First-principles data

Calculations on Fe3IrPt3Ni (space group P2/m) with DFT (PBEsol) yield a formation energy of -0.09 eV atom⁻¹.
With DFT (PBE), we obtain for PtGe2 (space group I4/mmm) a formation energy of 0.01 eV atom⁻¹.
Calculations on HfPtSi (space group F-43m) with r2SCAN meta-GGA yield a formation energy of -1.11 eV atom⁻¹.
Calculations on monoclinic ScInAlGaN₄ (space group P2/m, #10) with WC yield a formation energy of -0.96 eV atom⁻¹.
Calculations on tetragonal Sr₃Fe₂O₅Br₂ (space group I4/mmm, #139) with PBE+D3(BJ) yield a formation energy of -2.18 eV atom⁻¹.
With MACE-MPA-0 (machine-learned potential), we obtain for Si6C5 (space group C2/m) a formation energy of 0.61 eV atom⁻¹.
With r2SCAN meta-GGA, we obtain for orthorhombic CoCu₂Al₂ (space group Imm2, #44) (remark: doubtful: it includes the strain energy of another functional's geometry) a formation energy of -0.11 eV atom⁻¹.
With SevenNet-0 (machine-learned potential), we obtain for rhombohedral CuScCr₂Se₆ (space group R3, #146) a formation energy of -0.70 eV atom⁻¹.
Calculations on Ta2W2MoN5 (space group P3m1) with PET-MAD-S 1.6 (machine-learned potential) yield a formation energy of -0.67 eV atom⁻¹.
Calculations on tetragonal HfTaNi₂ (space group P4/mmm, #123) with DFT (PBEsol) yield a formation energy of -0.26 eV atom⁻¹.
With r²SCAN+D3(BJ)+SOC, we obtain for cubic Ta₃WC₄ (space group Pm3̄m, #221) a formation energy of -0.50 eV atom⁻¹.
Calculations on defect stannite ZnIn₂Se₄ with DFT (PBEsol) (remark: doubtful: it includes the strain energy of another functional's geometry) yield a formation energy of -0.55 eV atom⁻¹.